Ga4AlP2As3 (11-20) (space group R3m), 5.9 Å film / PBEsol / E_vac − E_CBM: 5.0 eV
intermetallic Fe3Co2Ni (space group P4/mmm) / EAM (force field) / incompressibility: 166 GPa
KLaC2O6 (space group Pmn21) / PBEsol / hole eff. mass (directional harmonic avg.): 2.134 m₀
scandium cobalt silicide ScCoSi (space group Pnma) / PBEsol / density of states within about 0.4 eV of the Fermi energy: 0.562 states/eV per atom
Sb2AsPO10 (space group C2), Bi substituting for Sb, 1 in 4 / PBE0@PBE / calculated largest gap near EF: 3.651 eV / calculated E_LUMO − E_HOMO: 3.651 eV
InAl3As2P2 (space group C2) / PET-OMAD-S (machine-learned potential) / maximum phonon frequency at Γ (simulation cell): 424.6 cm⁻¹ / mixing energy relative to InAl3P4 and InAl3As4 in the I-42m structure: 0.865 meV atom⁻¹
Zr4CN3 (0 1 0) (space group C2/m), 6.5 Å film / PBE / calculated band gap: 0.0 eV
4H hexagonal elemental silver (0001), 11.7 Å film / r2SCAN / surface energy γ: 0.9 J/m2 [lab value: Ag (Fm-3m): mean surface energy = 1.14 J/m² (crystal-vapour)]